With r²SCAN+rVV10, we obtain for LaAgSb2 (No. 129) a volume of 26.4 Å3/atom.
With r²SCAN+rVV10, we obtain for In3TeI (No. 63) a density of 5.58 g/cm³, an E_hull (compound itself excluded from the hull) of 137 meV/atom, a crystal binding energy relative to isolated atoms of 2.63 eV atom⁻¹ and a Fermi-level density of states of 0.18 per eV per atom.
With hybrid DFT (HSE06), we obtain for Li6Zr4S11 (C2/m) a theoretical VBM–CBM gap of 2.03 eV.
With r²SCAN, for the best-conducting or the mean polarisation, we obtain for Pd2BiSb (P-6m2) an energy of the first plasmon for the polarisation of highest conductivity or averaged over polarisations of 14.16 eV.
Calculations on CaRu2Si2 (No. 139) with linear response in r²SCAN yield an electron-phonon coupling parameter λel-ph of 0.16.
With DFT (r2SCAN), we obtain for KMgSb (No. 216) a magnetization M of 0.00 Bohr magnetons per atom.
Calculations on La5DyAl2 (No. 38) with DFT (r2SCAN) yield a density of 6.26 g/cm³, an E_hull (compound itself excluded from the hull) of 20 meV/atom and a Fermi-level density of states of 1.14 per eV per atom.
Calculations on InSnTeI (No. 31) with r²SCAN+rVV10 yield a magnetization M of 0.00 Bohr magnetons per atom.
Calculations on Lu2Rh2Pb (No. 65) with DFT-PBEsol yield a current spin polarization (I_maj − I_min)/(I_maj + I_min) of 0.0 % and a difference between the maximum and minimum plasma frequencies of 0.84 eV.
Calculations on AgBr8 (No. 12) with vdW-DF3-opt2 yield an E_form of -0.06 eV atom⁻¹.
Calculations on LiPaF6 (No. 225) (gap: own, wavelength: 589, thickness: 500) with r²SCAN with independent particles and r²SCAN's gap, where absorption reaches 1 per μm (remark: by direct transitions alone, 0.59 eV above the indirect gap) yield a photon energy at which the absorption coefficient reaches 1 μm⁻¹ of 5.53 eV.
Calculations on CaGa2O4 (Fd-3m) with a calculation of effective masses (r²SCAN on HSE06's structure, without spin-orbit coupling) yield an average hole effective mass of 5.26 m_e, an electron effective mass for density of states calculations of 0.32 m_e, a smallest principal value of the conduction-band effective mass tensor of 0.32 m_e, a maximum directional electron effective mass of 0.32 m_e, an interband spacing to the next-higher band at the electron band edge of 2.93 eV and a density of states effective mass of holes mdh of 13.63 m_e.